Simulation summary

| formula | symmetry | functional | net magnetic moment [μB per atom] |
|---|---|---|---|
| Cu1 Ti12 Zn3 | P4/mmm, No. 123 | r2SCAN meta-GGA | 0.00 |